First-principles data

YZrSn (P4/nmm), metal: Cs by r2SCAN meta-GGA -> lower limit of the electrochemical stability window vs. Cs 0.00 V, Cs capacity of the first reduction step 0 mAh/g